First-principles data

Task: estimate the DFT-HSE06 result for Ba_Mg in magnesium aluminum oxide spinel.
Answer: nearest-neighbour Ba–O distance, charge state +2 2.33 Å, off-centre displacement of the Ba atom at charge +2 0.60 Å, nearest-neighbour Ba–O distance, charge state +1 2.17 Å, off-centre displacement of the Ba atom at charge +1 0.17 Å, nearest-neighbour Ba–O distance, charge state 0 2.24 Å and off-centre displacement of the Ba atom at charge 0 0.01 Å

Task: estimate the DFT-r2SCAN result for Ba_Zn in rhombohedral indium gallium zinc oxide (space group No. 160).
Answer: nearest-neighbour Ba–O distance, charge state +1 2.30 Å, off-centre displacement of the Ba atom at charge +1 0.38 Å, nearest-neighbour Ba–O distance, charge state 0 2.34 Å and off-centre displacement of the Ba atom at charge 0 0.39 Å